Sc₂Al₃ intermetallic [P4/m, tetragonal] was studied in HSE06 (remark: without LO-TO splitting), where its top optical phonon equals 309 cm⁻¹.